According to HSE06 hybrid DFT, geversite (platinum diantimonide) has a calculated minimum direct band gap of 0.32 eV. In the lab, PtSb2 (Pa-3) shows a smallest direct gap of 0.4 eV. According to r²SCAN+rVV10, La4Si3 [I-43d] has an enthalpy of formation of -0.76 eV/atom. According to r²SCAN+rVV10, monoclinic Sb2AsSe2 [C2/m, No. 12] has a bulk modulus of 32 GPa. According to DD-r²SCANH with spin-orbit coupling, post-perovskite calcium metastannate has a DD-r²SCANH Eg(min. direct) − Eg(fundamental) of 0.00 eV. According to r2SCAN meta-GGA, Y12MgCo5 [Immm] has an elongation of the Wulff shape of 1.01, an equilibrium crystal shape (ECS) flatness of 1.1, a proportion of the equilibrium particle surface occupied by the dominant facet type of 18 %, a weighted surface energy γ̄ (Wulff shape) of 1.11 J m⁻², a formation energy of a 5 nm nanoparticle of 0.145 eV/atom and an equilibrium crystal shape (ECS) sphericity Ψ of 0.97. At the PBE0 level, monoclinic Ba4CaMgSi8B4O28 [Cm, No. 8] shows a calculated minimum direct band gap of 7.39 eV, a ρ of 3.65 g/cm3 and an energy above the convex hull of competing phases of 2 meV atom⁻¹. At the G0W0 from r²SCAN level, Ga2SiTe [I-42d] (start: r²SCAN) shows a G0W0-corrected r2SCAN minimum direct band gap of 1.68 eV and a r2SCAN-based G0W0 direct–fundamental gap difference of 0.12 eV. At the r2SCAN meta-GGA level, hexagonal HfZr2 (21-30) [P6/mmm, No. 191] shows a surface energy per unit area of 2.06 J m⁻².